Simulation summary

At the DFT-LDA level, the sodium silver selenide NaAgSe (space group No. 129) (+1.5% biaxial strain in the (001) plane, other dimensions held) shows a strain energy of 2.518 meV per atom and an avg. in-plane stress (+ = tension) of 1.422 GPa. According to GFN1-xTB (tight binding), Al4As3Sb (space group No. 8) (+1.5% biaxial strain in the (010) plane) has a strain energy of 3.800 meV per atom and an avg. in-plane stress (+ = tension) of 1.767 GPa. According to PET-MAD-S 1.6 (machine-learned potential), Ta3VO10 (space group Pm) (+1.5% biaxial strain in the (100) plane, other dimensions held) has a strain energy of 8.319 meV per atom and an avg. in-plane stress (+ = tension) of 6.479 GPa. According to GGA-PBEsol, the potassium lanthanum hafnium oxide KLaHf2O6 (space group No. 121) (+3% uniaxial strain along [001], other dimensions held) has a strain energy of 12.26 meV per atom and an applied uniaxial stress (σ > 0 for tension) of 9.194 GPa.